compound; system; theory; remark; result
clean (110) surface of copper; "reaction HfCl4 → HfCl3* + Cl* at a full inhibitor layer of aniline (bound by aniline → C6H6N* + ½ H2; 3.7 per nm²), lateral cell area 1.08 nm², under 10 Pa of gas"; transition-state theory on optB88-vdW//r2SCAN+rVV10; "not checked against measurements; from a constrained structure, not a true saddle; the inhibitors move aside, over an unknown barrier; the product can fall back, so it assumes a further step that takes 1 s; with estimated vibrations"; "log₁₀ of the net reaction rate per surface site (s⁻¹) at 150 °C, side reactions ignored -7.0; log₁₀ of the net reaction rate per surface site (s⁻¹) at 250 °C, side reactions ignored -8.1; log₁₀ of the net reaction rate per surface site (s⁻¹) at 350 °C, side reactions ignored -8.7"
bare amorphous Al2O3; "reaction Ru(tmm)(CO)3 → Ru(tmm)(CO)2* + CO (Ru(tmm)(CO)3 = tricarbonyl(trimethylenemethane)ruthenium) at a full inhibitor layer of aniline (bound by aniline → C6H6N* + H*; 2.7 per nm²), less one molecule per cell,, 1.11 nm² cell"; rev-vdW-DF2//r2SCAN+rVV10; "not checked against measurements; one patch of a glass that a learned potential made"; "reaction energy before product desorption, relative to the separated reactants 1.17 eV; reaction energy between isolated reactants and isolated products 0.88 eV"
amorphous InGaZnO4 with 6.9×10¹⁴ OH/cm²; reaction Mo(PhEt)2 → Mo(PhEt)* + PhEt (Mo(PhEt)2 = bis(ethylbenzene)molybdenum), lateral cell area 1.16 nm², under 10 Pa of gas; transition-state theory on r2SCAN+rVV10; "this method missed its lab check on sticking probabilities; a lower path may exist; an electron probably moves on adsorption; crowded by its periodic images; one patch of a glass that a learned potential made; the slab has a lower form"; "log₁₀ of the net reaction rate per surface site (s⁻¹) at 150 °C, side reactions ignored -4.6; log₁₀ of the net reaction rate per surface site (s⁻¹) at 250 °C, side reactions ignored -3.4; log₁₀ of the net reaction rate per surface site (s⁻¹) at 350 °C, side reactions ignored -3.0; log₁₀ of the net reaction rate per surface site (s⁻¹) at 450 °C, side reactions ignored -2.7"
methylated amorphous SiO2 (a model of SiOCH), with 2.8 Si-CH3 and 1.4 OH per nm²; "reaction CCTBA → Co2(CO)5(C6H10)* + CO (CCTBA = dicobalt hexacarbonyl tert-butylacetylene) at a full inhibitor layer of (dimethylamino)trimethylsilane (bound by SiMe3(NMe2) + H* → SiC3H9* + C2H7N; 0.7 per nm²), 1.45 nm² cell, gas at 10 Pa"; transition-state theory on HSE06-D3(BJ)//r2SCAN+rVV10; "not checked against measurements; its electronic state is in doubt; one patch of a glass that a learned potential made; the slab may have a lower form; with estimated vibrations"; "activation energy of the reaction from the adsorbed state, from the local Arrhenius slope at 250 °C 2.24 eV; decadic logarithm of the rate coefficient in s⁻¹ for reaction out of the adsorbed state at 250 °C -10.2; log10(k_rev/s⁻¹) at 250 °C 3.2; lg of the reactive collision probability at the surface at 250 °C -22.1"